Calculated properties

W3Ge2Si4 in #42, neutral W vacancy defect (Vac_W) (next to 2 Ge and 8 Si), 27-atom cell
functional: PBEsol
density of states within about 0.4 eV of the Fermi level: 0.194 states/eV per atom

CoAl2 in #164, Ga atom occupying an Al lattice site (Ga_Al), 25% Ga
functional: r²SCAN+rVV10
density of states within about 0.4 eV of the Fermi level: 0.482 states/eV per atom
spin polarisation near the Fermi level: -26.45 %
net spin moment of the cell: 1.768 μB
largest spin moment on one atom: 1.102 μB

Nb2AlC MAX phase, Hf atom occupying a Nb lattice site (Hf_Nb), 1 in 16
functional: r2SCAN
density of states within about 0.4 eV of the Fermi level: 0.336 states/eV per atom

NbMoS4 in #187, W atom occupying a Nb lattice site (W_Nb), under +3% of biaxial strain in the (0001) plane, 1 in 4
functional: optB88-vdW
density of states within about 0.4 eV of the Fermi level: 0.312 states/eV per atom

Pt3PdSi4 in #6, neutral Pd vacancy defect (Vac_Pd), 32-atom cell
functional: r2SCAN
density of states within about 0.4 eV of the Fermi level: 0.245 states/eV per atom

TiTa2NbAl12 in Pmmm
functional: vdW-DF2
density of states within about 0.4 eV of the Fermi level: 0.254 states/eV per atom

ordered Ge0.75Sn0.25 in #115, neutral interstitial Li atom (Li_i), 32-atom cell
functional: PBEsol
density of states within about 0.4 eV of the Fermi level: 0.182 states/eV per atom

CaNi4PbSi2 in #187, neutral Pb vacancy defect (Vac_Pb), 32-atom cell
functional: r2SCAN
density of states within about 0.4 eV of the Fermi level: 0.571 states/eV per atom

Sr2Ir3O8 in #166
functional: optB86b-vdW
remark: doubtful: the average over energy may be far from the value at the Fermi level itself, and can even change the other way
density of states within about 0.4 eV of the Fermi level: 0.463 states/eV per atom

TiV3O8 in Cmmm
functional: r2SCAN
density of states within about 0.4 eV of the Fermi level: 0.444 states/eV per atom
spin polarisation near the Fermi level: 99.83 %
largest spin moment on one atom: 0.883 μB

Sn3SiGe2 in #44
functional: r2SCAN
density of states within about 0.4 eV of the Fermi level: 0.082 states/eV per atom

FeSi-type chromium monosilicide, neutral interstitial H atom (H_i), 32-atom cell
functional: LDA
density of states within about 0.4 eV of the Fermi level: 0.957 states/eV per atom
net spin moment of the cell: 0.034 μB
largest spin moment on one atom: 0.007 μB

BaNb3O6 in #8
functional: PBE
density of states within about 0.4 eV of the Fermi level: 0.411 states/eV per atom

Pt5TlSi in #123, neutral Tl vacancy defect (Vac_Tl), under +2.25% of biaxial strain in the (001) plane (on the ordered crystal's own axes), 28-atom cell
functional: PBE
density of states within about 0.4 eV of the Fermi level: 0.642 states/eV per atom

HfReSi in P31m, neutral Si vacancy (9-fold site), 27-atom cell
functional: optB88-vdW
density of states within about 0.4 eV of the Fermi level: 0.451 states/eV per atom

TiMoAl6 in C2/m, neutral Al vacancy (next to 8 Al, 2 Mo and 2 Ti), 24-atom cell
functional: r2SCAN
density of states within about 0.4 eV of the Fermi level: 0.359 states/eV per atom